SCAN predicts that Zr2VB4 (Immm) has a D(E) averaged from about 0.2 eV below to about 0.2 eV above EF of 0.417 states/eV per atom. PET-MAD-S 1.6 (machine-learned potential) predicts that BaPdCuGa (R3m) has a second-order elastic constant C44 of 11.44 GPa, a ν (Hill average) of 0.347, a vL (polycrystal) of 3.461 km s⁻¹, a polycrystalline shear wave velocity of 1.674 km s⁻¹ and a ΘD (elastic) of 196.2 K. HSEsol gives HfTaInAl (P4mm, #99) (remark: without LO-TO splitting) a highest Γ-point phonon frequency of 331 cm^-1. DFT-HSE06 predicts that ordered Zn2NBr0.5I0.5 (R-3m, #166) has a D(E) averaged from about 0.2 eV below to about 0.2 eV above EF of 0.055 states/eV per atom. PBEsol+D3 gives ordered Cd0.6Hg0.4Se (R3m, #160) (fixed Cd3Hg2S5 cell) a calculated band gap of 0.15 eV. r²SCAN+D3(BJ) predicts that ordered Sn0.125Ge0.875AsSe (P2, #3) has a ρ_calc of 4.914 g/cm³, a mean nearest-neighbor separation of 2.403 Å, a lattice parameter a of 5.151 Å, a b of 11.93 Å, a cell length c of 10.22 Å and a lattice parameter β (conventional cell) of 90.03 deg. vdW-DF2 gives Sr2Au4ZnAgAl4 (C2/m, #12) a mean atomic volume of 23.1 Å³/atom. DFT-PBEsol predicts that Sr2CaSb2 (Cmc21) (remark: doubtful) has an εs of 17.5. WC predicts that Sn3AsO4F3 (R3, #146) has a mean atomic volume of 17.2 Å³/atom. DFT-PBEsol gives Mg3BAsO3 (P63/mmc, #194) a hole conductivity effective mass (directional harmonic mean) of 0.194 m0. DD-r²SCANH gives InGaAl2Sb2As2 (Cm) a calculated band gap of 0.96 eV. PET-OMat-S (machine-learned potential) predicts that Ti4RuAg (P4/mmm, #123) has a mean atomic volume of 16.4 Å³/atom.